First-principles data

Task: estimate the r²SCAN+rVV10 result for a 2-atom Re cluster on monolayer MoS2 (lowest flat-lying form).
Answer: min. d(Re–Re), intracluster 2.13 angstrom, shortest distance to a surface S atom 2.29 angstrom, Bader charge transfer from the cluster to the support (positive when the cluster loses electrons) 0.76 e, cluster net spin magnetic moment from Hirshfeld analysis 0.3 μ_B and E_adh, frozen free-cluster reference (positive = bound) 2.41 eV